DFT results

With DD-RSH-CAM, we obtain for a Na interstitial defect in α-aluminum fluoride (space group R-3c, no. 167) a shortest Na–F bond length, q = +1 of 2.19 angstrom and a shortest Na–F bond length, q = 0 of 2.19 angstrom.